* AlB4Sb5 [Cm], P substitutional on Sb (PSb) (site 2 of 5), 1 in 15: GGA-PBE energy of substitution -0.62 eV
* barium zirconium titanium oxide (Ba2ZrTiO6) [Amm2], Ga substitutional on Ti (GaTi), 1 in 4: RPBE (remark: doubtful: it includes the strain energy of another functional's geometry) energy of substitution 6.04 eV
* Cd2HgF6 [P-3m1], In substituting for Cd, 1 in 8: r²SCAN energy of substitution -0.85 eV
* GeSi3 [P2/m], P substitutional on Si (PSi) (next to 1 Ge and 3 Si), 1 in 24: GGA-PBEsol energy of substitution 0.19 eV
* BaZnOS (barium zinc oxysulfide) [Cmcm], Sr substitutional on Ba (SrBa), 1 in 8: r²SCAN energy of substitution 0.17 eV
* magnesium zinc oxide (Mg2Zn3O5) [Cm], Ag substitutional on Zn (AgZn) (site 3 of 3), 1 in 9: PBEsol+D3(BJ) (remark: doubtful: it includes the strain energy of another functional's geometry) energy of substitution 4.08 eV
* Ga2NP [P3m1], Te substitutional on P (TeP), 1 in 9: r2SCAN+SOC (remark: doubtful: it includes the strain energy of another functional's geometry) energy of substitution 1.78 eV
* MoO2S2W [P-6m2], Al substitutional on Mo (AlMo), under -1% of biaxial strain in the (0001) plane (on the ordered crystal's own axes), 1 in 4: PBE+D3(BJ) energy of substitution 0.92 eV
* Rh2Bi [Fm-3m], aluminum dopant on a bismuth site, substitution level 1/8: MACE-MPA-0 (machine-learned potential) energy of substitution -1.62 eV
* cristobalite-type boron phosphate [I-4], Si substitutional on P (SiP), 1 in 5: GGA-PBE energy of substitution 1.18 eV
* Y5Ir3 intermetallic [P4/ncc], Sc substitutional on Y (ScY) (10-fold site), 1 in 20: PET-MAD-S 1.6 (machine-learned potential) energy of substitution -0.31 eV
* VSnS4 [P2/m], Al substituting for Sn, 1 in 4: PET-OMat-S (machine-learned potential) (remark: not the ground state; doubtful: it includes the strain energy of another functional's geometry) energy of substitution -1.47 eV
* sodium lithium niobium oxide (NaLiNb2O6) [R3], W substitutional on Nb (WNb) (site 1 of 2), 1 in 8: WC (remark: doubtful: it includes the strain energy of another functional's geometry) energy of substitution 2.18 eV
* Li6SbBi [R-3m], Ge substituting for Bi, under -0.5% of biaxial strain in the (0001) plane ({111} on the underlying cubic axes), 1 in 4: GGA-PBE (remark: doubtful: it includes the strain energy of another functional's geometry) energy of substitution 0.87 eV
* delta-Al3Pd2, Ga substitutional on Al (GaAl) (6-fold site), 1 in 18: GGA-PBE energy of substitution 0.46 eV
* Ge3Si5 [R3m], As substitutional on Ge (AsGe) (site 3 of 3), 1 in 12: GGA-PBEsol energy of substitution 0.40 eV
* COY2 [R-3m], N substitutional on O (NO), 1 in 7: GGA-PBEsol energy of substitution 3.57 eV
* cadmium germanium phosphide chalcopyrite, Mg substitutional on Cd (MgCd), 1 in 8: PET-OMAD-S (machine-learned potential) energy of substitution -0.80 eV
* Cu4SeTe3 [P-6m2], As substitutional on Te (AsTe) (site 1 of 2), 1 in 12: GGA-PBEsol energy of substitution 0.05 eV
* 4H-SiC [P63mc], B substituting for Si (site 2 of 2), 1 in 16: GGA-PBEsol energy of substitution 2.43 eV
* GeSi2 [P3m1], B substitutional on Si (BSi) (next to 4 Si), 1 in 36: GGA-PBE (remark: doubtful: it includes the strain energy of another functional's geometry) energy of substitution 0.77 eV
* LiAlS2 (lithium aluminum disulfide) [R3m], Sn substitutional on Al (SnAl), 1 in 7: GGA-PBEsol energy of substitution 2.14 eV
* WMoAl10 intermetallic [P312], Sn substitutional on Al (SnAl) (site 5 of 5), 1 in 30: GGA-PBEsol energy of substitution 1.08 eV
* gallium aluminum nitride (GaAlN2) [R3m], C substitutional on N (CN) (next to 1 Al and 3 Ga), 1 in 14: SevenNet-0 (machine-learned potential) energy of substitution 3.21 eV
* Mg5Au intermetallic [R32], Ag substitutional on Au (AgAu), 1 in 4: rVV10 (remark: doubtful: it includes the strain energy of another functional's geometry) energy of substitution 0.82 eV
* Ge2N8SiSn3 [Imm2], Al substitutional on Ge (AlGe), 1 in 4: SevenNet-l3i5 (machine-learned potential) energy of substitution -2.54 eV
* ilmenite-type MgGeO3 [R-3], Ga substituting for Mg, 1 in 8: r²SCAN energy of substitution 4.94 eV
* AsB2GaSb2 [P3m1], Si substitutional on B (SiB) (next to 3 As and 1 Sb), 1 in 8: LDA (remark: doubtful: it includes the strain energy of another functional's geometry) energy of substitution -0.37 eV
* sodium tin nitride (NaSnN) [P63mc], Sb substitutional on Sn (SbSn), 1 in 8: PBE+D3 (remark: doubtful: it includes the strain energy of another functional's geometry) energy of substitution 0.95 eV
* Cd3SSe2 [Cm], Cl substitutional on S (ClS) (site 1 of 2), 1 in 6: GGA-PBEsol energy of substitution 0.50 eV
* C5GeSi4Sn2 [Pm], Al substitutional on Sn (AlSn) (4-fold site), 1 in 4: LDA (remark: doubtful: it includes the strain energy of another functional's geometry) energy of substitution -1.37 eV
* Mo2S3Te [P3m1], Re substituting for Mo (next to 6 S), 1 in 8: PBE+D3(BJ) energy of substitution 1.80 eV